DFT results

(101)-oriented alpha-cristobalite SiO2 with 4.9 Q3 Si-OH surface sites per nm², band of the rock of CH3 bonded to N (mixed with the antisymmetric N-C stretch of CH3 bonded to N; the 3rd highest in wavenumber of 3 such; one mode per cell) at the reacting site after the step O-SiMe3* + Sn(NMe2)4 → O-Sn(NMe2)3* + SiMe3(NMe2) (earlier: SiMe3(NMe2) binds at O-H and loses NMe2 as HNMe2), lateral cell size 1.6 nm² by DFT-PBEsol (remark: such values missed their lab check in r2SCAN+rVV10; the product may have lower forms) → harmonic wavenumber 1028 cm⁻¹